Q: What does DFT-PBE give for a 2D sheet of ReMoS4 (+1.6% in-plane biaxial strain)?
A: The E_vac − EF is 4.4 eV.

Q: What does DFT-PBEsol give for a 2D sheet of TiS2?
A: The E_vac − EF is 5.7 eV.